First-principles data

1. Al3As5B2 (Imm2): HSE06 (remark: doubtful) electron effective mass 0.31 m_e
2. Ge3Si11 (R3m): AM05 electron effective mass 0.26 m_e
3. As2CdMgP2Sr4 (Pm): LDA electron effective mass 0.28 m_e
4. AlAs4B2In (Pmm2): r2SCAN electron effective mass 0.21 m_e
5. Cd3S7Zn4 (R3m): r²SCAN+rVV10 electron effective mass 0.18 m_e
6. NaSbTe2 (R3m): PBEsol electron effective mass 0.13 m_e
7. Cl2INa (P6_3/mmc): optB88-vdW electron effective mass 0.58 m_e
8. CsKRb2Mg4As4 (I4mm): AM05 electron effective mass 0.14 m_e
9. O9SnSr3Ti2 (P-3m1): r²SCAN+rVV10 electron effective mass 1.28 m_e
10. MgTlO6I (P312): r2SCAN electron effective mass 0.23 m_e
11. H6K2MgZn (Fm-3m): r²SCAN+D4 electron effective mass 0.30 m_e
12. CsAlSe2 (C2/c): PBEsol electron effective mass 0.26 m_e
13. AsBrCl5MgRb (P1): BEEF-vdW electron effective mass 1.50 m_e
14. Mg2Cd2STe3 (Cm): PBEsol electron effective mass 0.14 m_e
15. BiP3S6 (P2_1/m): rVV10 electron effective mass 0.40 m_e
16. AuCu2Se4V (P-42m): HISS+SOC electron effective mass 2.05 m_e
17. AuF4Li (I4/mcm): LDA (remark: doubtful) electron effective mass 1.46 m_e
18. HNaRb2Te (P4/mmm): LDA electron effective mass 0.38 m_e
19. Mg2Zn3S4Se (Imm2): PBEsol+U electron effective mass 0.19 m_e
20. BMg3N3 (P4/mmm): LDA (remark: doubtful: the gap is so narrow that the bands may be inverted) electron effective mass 0.27 m_e
21. Na4AuBr2Cl (P2/m): LDA electron effective mass 0.30 m_e
22. Rb4SeTe (P4/mmm): mTASK electron effective mass 0.42 m_e
23. CdCl3FK2 (Immm): HSE06 electron effective mass 0.46 m_e
24. Ag2CdS4Zr (I-4): PBEsol electron effective mass 0.62 m_e
25. AgCl4Cs2I2Li3 (P1): PBEsol electron effective mass 0.43 m_e
26. Cd3PbSSe2Te (Cm): WC electron effective mass 0.29 m_e
27. Al5As3O3 (Pmm2): HSE06 electron effective mass 0.26 m_e
28. CaSSe2Sr2 (C2/c): r2SCAN (remark: doubtful) electron effective mass 0.41 m_e
29. CsRb2KH4 (Cmmm): LDA electron effective mass 0.40 m_e
30. NbO4Tl (Pnc2): AK13 electron effective mass 0.96 m_e
31. Cd3Hg2Se4Te2Zn (Cm): HSE06 electron effective mass 0.06 m_e
32. BrGeI2In (Cm): PBEsol electron effective mass 0.34 m_e